{"compound": "NiScTeO6", "space_group": "P42nm", "method": "r2SCAN+U", "paramagnetic Curie–Weiss temperature [K]": -12}
{"compound": "PrCuO2", "space_group": "R-3m", "method": "r2SCAN", "ΔE_f [eV per atom]": -2.4}